## uncovered Mo(110) surface, reaction SiH3(NiPr2) → SiH3* + NiPr2* (dissociative adsorption), lateral cell area of 1.12 nm²
r2SCAN+rVV10 results
Si-N distance at the transition state (a bond that the reaction breaks): 2.53 Å
lower bound on the transition state's imaginary frequency: 144 cm-1